Calculated properties

compound & space group & case & method & work function φ [eV] \\
\hline
RuNbO4 & I4_1md, no. 109 & (110) face & DFT (r2SCAN) & 6.23 \\
Pr2Ir3Al9 & Cmcm, no. 63 & (310) face & DFT (r2SCAN) & 3.42 \\
Y3Ni6Zn5 & Immm & (001) surface, no spin & DFT (r2SCAN) & 3.42 \\
YMg4Pd & Pmma & (212) surface & DFT (r2SCAN) & 3.72 \\
In5Te3 & Cmcm, no. 63 & (101) face & r2SCAN+rVV10 & 4.32 \\
rhombohedral trinickel diselenide & - & (01-12) face, spin-unpolarized & DFT (r2SCAN) & 4.88 \\
Y2AlGe3 & Pnma, no. 62 & (101) face & DFT (r2SCAN) & 3.15 \\
Ag2Se & P212121 & (001) surface & r2SCAN+rVV10 & 5.31 \\
Th2CN & P4/mmm, no. 123 & (110) face & DFT (r2SCAN) & 1.76 \\
NbMo4 & C2/m, no. 12 & (20-1) face & DFT (r2SCAN) & 4.10 \\
HfZr7 & Immm, no. 71 & (103) face & DFT (r2SCAN) & 3.72 \\
YAuIn2 & Cmcm, no. 63 & (130) face & DFT (r2SCAN) & 3.88 \\
HfTiB4 & P6/mmm & (10-12) surface & DFT (r2SCAN) & 4.36 \\
Ti4NbCo5 & P4/mmm, no. 123 & (105) face & DFT (r2SCAN) & 4.21 \\
Mo5Mn & P4/mmm, no. 123 & (203) face & DFT (r2SCAN) & 4.21 \\
TiCuSiAs & P4/nmm, no. 129 & (112) face & DFT-PBEsol & 4.60 \\